- O$_{45.45}$Si$_{36.36}$N$_{18.18}$ glass, aluminum substituting for silicon, ⟨…⟩ over sites: HSE (remark: this method missed its lab check in oxides; a learned potential made the glass; HSE06 spreads holes too much in silica) vertical trap level above the valence band edge for q = 0 → -1 2.25 eV, unrelaxed charge transition level, energy below E$_{CBM}$, 0 → -1 in the 0 geometry 3.39 eV
- O$_{66.67}$Hf$_{16.67}$Si$_{16.67}$ glass, rhenium substituting for hafnium, ⟨…⟩ over sites: HSE (remark: this method missed its lab check; a learned potential made the glass; often inside a band) vertical trap level above the valence band edge for q = +2 → +3 -0.14 eV, unrelaxed charge transition level, energy below E$_{CBM}$, +2 → +3 in the +2 geometry 6.08 eV